Calculated properties

r²SCAN with HSE06 band edges predicts that the N_O defect in monoclinic Y(SeO3)F (P21/m, no. 11) (Wyck. 2e, frac. coords [0.08, 0.25, 0.48]) has a (1+/0) charge transition level above the VBM of 1.89 eV, a (1+/0) charge transition level below the CBM of 3.61 eV, a (0/1−) charge transition level above the VBM of 2.37 eV and a (0/1−) charge transition level below the CBM of 3.13 eV.
r²SCAN with HSE06 band edges gives the Hf_Y defect in monoclinic strontium yttrium fluoride (SrYF5) (C2/c, no. 15) a (1+/0) charge transition level above the VBM of 7.83 eV, a (1+/0) charge transition level below the CBM of 1.66 eV, a (0/1−) charge transition level above the VBM of 9.12 eV and a (0/1−) charge transition level below the CBM of 0.36 eV.
HSE06 gives the La_Sr defect in monoclinic SrV2O6 (strontium metavanadate) (C2/m, no. 12) (remark: The perfect crystal gains by a distortion that a defect or a carrier set off in another calculation, so it is probably unstable at 0 K, and these numbers are for the undistorted form) a (1+/0) charge transition level above the VBM of 2.83 eV and a (1+/0) charge transition level below the CBM of 1.16 eV.
DD-RSH-CAM gives the Al_Sn defect in tetragonal SnGeO4 (I41md, no. 109) (remark: further charges may be stable) a (0/1−) charge transition level above the VBM of 1.79 eV and a (0/1−) charge transition level below the CBM of 2.57 eV.
DD-RSH-CAM predicts that the F_O defect in scrutinyite-type tin dioxide has a (1+/0) charge transition level above the VBM of 4.29 eV and a (1+/0) charge transition level below the CBM of 0.02 eV.
HSE06 gives Ag vacancy in Ag10Si3S11 (P-1) (site 2i at 0.39 0.97 0.3) a (0/1−) charge transition level above the VBM of 0.16 eV and a (0/1−) charge transition level below the CBM of 1.85 eV.
HSE06 predicts that the Vac_Cl defect in triclinic C3H4BN2Cl3 (P-1, no. 2) (Wyckoff site 2i, x = 0.26, y = 0.25, z = 0.94) has a (1+/1−) charge transition level above the VBM of 2.90 eV and a (1+/1−) charge transition level below the CBM of 2.79 eV.
r²SCAN with HSE06 band edges gives the Au_i defect in monoclinic Au2(Se2O5)(SeO3)2 (C2/c, no. 15) (remark: further charges may be stable) a (3+/2+) charge transition level above the VBM of 0.42 eV, a (3+/2+) charge transition level below the CBM of 2.56 eV, a (2+/1+) charge transition level above the VBM of 0.75 eV and a (2+/1+) charge transition level below the CBM of 2.23 eV.
HSE06 gives the F_O defect in hexagonal magnesium molybdenum oxide (Mg2Mo3O8) (P63mc, no. 186) (Wyckoff site 6c, atomic coordinates 0.49, 0.51, 0.58) (remark: further charges may be stable) a (1+/0) charge transition level above the VBM of 2.29 eV and a (1+/0) charge transition level below the CBM of 0.69 eV.
HSE06 gives the Vac_S defect in monoclinic cesium potassium zirconium sulfide (CsKZrS3) (C2/c, no. 15) (Wyck. 4e, frac. coords [0, 0.79, 0.25]) (remark: further charges may be stable) a (2+/1+) charge transition level above the VBM of 1.84 eV, a (2+/1+) charge transition level below the CBM of 1.16 eV, a (1+/0) charge transition level above the VBM of 2.48 eV and a (1+/0) charge transition level below the CBM of 0.52 eV.
r²SCAN with HSE06 band edges predicts that the Mg_Sn defect in stannite copper magnesium tin sulfide (remark: further charges may be stable) has a (0/1−) charge transition level above the VBM of 0.08 eV, a (0/1−) charge transition level below the CBM of 1.40 eV, a (1−/2−) charge transition level above the VBM of 0.53 eV and a (1−/2−) charge transition level below the CBM of 0.95 eV.
r²SCAN with HSE06 band edges gives the Al_Be defect in tetragonal Ag2BeSiS4 (I-4, no. 82) a (1+/1−) charge transition level above the VBM of 3.04 eV and a (1+/1−) charge transition level below the CBM of 0.34 eV.